Calculated properties

Compound; Symmetry; Functional; Average distance from the Sc site to its 6 nearest neighbors [Å]
Ga₃ScO₆; Cm, no. 8; DFT-PBEsol; 2.115
GaScO₃; C2/m, no. 12; DFT-PBEsol; 2.126
Sc₂GeSiO₇; Cm, no. 8; DFT-PBEsol; 2.117